{"formula": "Br1 Cu1 Se2", "sg": "#14", "xc": "r2SCAN+rVV10", "net magnetic moment [μB per atom]": 0.00}
{"formula": "Ba2IrAu", "sg": "Fm-3m", "xc": "PBE", "net magnetic moment [μB per atom]": 0.00}
{"formula": "Pb1 Rh2 Sb1", "sg": "#187", "xc": "r2SCAN", "net magnetic moment [μB per atom]": 0.00}
{"formula": "K1 Mo1 O6 P1", "sg": "#70", "xc": "r2SCAN", "net magnetic moment [μB per atom]": 0.00}
{"formula": "Cu1 Ni5 Si2", "sg": "#123", "xc": "PBE", "net magnetic moment [μB per atom]": 0.00}
{"formula": "Rh3 Sc1 Sr2", "sg": "#71", "xc": "r2SCAN", "net magnetic moment [μB per atom]": 0.00}
{"formula": "BaLa2C6", "sg": "Fmmm", "xc": "r2SCAN+rVV10", "net magnetic moment [μB per atom]": 0.00}
{"formula": "I7 Rb9", "sg": "#225", "xc": "r2SCAN+rVV10", "net magnetic moment [μB per atom]": 0.00}
{"formula": "Al3BO6", "sg": "P-1", "xc": "r2SCAN", "net magnetic moment [μB per atom]": 0.00}
{"formula": "Ca1 O8 Si3 Zn1", "sg": "#2", "xc": "r2SCAN", "net magnetic moment [μB per atom]": 0.00}
{"formula": "fluorite-type barium bromide", "sg": "#225", "xc": "r2SCAN", "net magnetic moment [μB per atom]": 0.00}
{"formula": "Ga6 Th1 U1", "sg": "#225", "xc": "PBE", "net magnetic moment [μB per atom]": 0.32}
{"formula": "Bi2 H1 Zr2", "sg": "#115", "xc": "r2SCAN+rVV10", "net magnetic moment [μB per atom]": 0.00}
{"formula": "Ba1 N2 Ta1", "sg": "#129", "xc": "PBE", "net magnetic moment [μB per atom]": 0.00}
{"formula": "MgNiSb2F16", "sg": "P-1", "xc": "r2SCAN+rVV10", "net magnetic moment [μB per atom]": 0.00}
{"formula": "Cl2 Cr1 Se2 V1", "sg": "#25", "xc": "r2SCAN+rVV10", "remark": "the magnetic order is undecided", "net magnetic moment [μB per atom]": 0.83}
{"formula": "As2 Nd1 Ni2", "sg": "#139", "xc": "r2SCAN", "remark": "4f moments left out", "net magnetic moment [μB per atom]": 0.00}
{"formula": "La1 Ni1 O6 Sb1", "sg": "#149", "xc": "r2SCAN+rVV10", "net magnetic moment [μB per atom]": 0.00}
{"formula": "Ni4BiSb3", "sg": "P-6m2", "xc": "r2SCAN", "net magnetic moment [μB per atom]": 0.00}
{"formula": "Cs1 N2", "sg": "#71", "xc": "r2SCAN+rVV10", "remark": "the magnetic order is undecided", "net magnetic moment [μB per atom]": 0.00}
{"formula": "lithium zirconium nitride", "sg": "#164", "xc": "r2SCAN", "net magnetic moment [μB per atom]": 0.00}
{"formula": "Mn1 O5 Sb1 Tl1", "sg": "#1", "xc": "r2SCAN+U", "net magnetic moment [μB per atom]": 0.00}
{"formula": "Hf1 Ir3 Sb3 Zr2", "sg": "#44", "xc": "r2SCAN+D4", "net magnetic moment [μB per atom]": 0.00}
{"formula": "Al6 Cr1", "sg": "#63", "xc": "r2SCAN", "net magnetic moment [μB per atom]": 0.00}
{"formula": "MgCd3Cl8", "sg": "P-3m1", "xc": "r2SCAN+rVV10", "net magnetic moment [μB per atom]": 0.00}
{"formula": "C15 LaRu₂", "sg": "#227", "xc": "r2SCAN", "remark": "the magnetic order is undecided", "net magnetic moment [μB per atom]": 0.12}
{"formula": "La1 Sn1", "sg": "#63", "xc": "PBE", "net magnetic moment [μB per atom]": 0.00}
{"formula": "Bi1 Cu1 Se2", "sg": "#186", "xc": "r2SCAN+rVV10", "net magnetic moment [μB per atom]": 0.00}
{"formula": "Cs1 Se6 Ta3", "sg": "#189", "xc": "PBE", "net magnetic moment [μB per atom]": 0.00}
{"formula": "Ti4B4H", "sg": "Pmm2", "xc": "r2SCAN", "net magnetic moment [μB per atom]": 0.00}
{"formula": "Bi1 F4 K1", "sg": "#123", "xc": "r2SCAN", "net magnetic moment [μB per atom]": 0.00}
{"formula": "Al6 La1 Sm1 Th1", "sg": "#187", "xc": "r2SCAN", "remark": "4f moments left out", "net magnetic moment [μB per atom]": 0.00}